Simulation summary

Mn-Pd compound MnPd [Cmmm]
functional: DFT-r2SCAN
remark: not the ground state; without LO-TO splitting
highest zone-center phonon frequency: 234 cm-1

Hf2SnGeO8 [Cmmm]
functional: rSCAN
mean electron effective mass: 0.37 m_e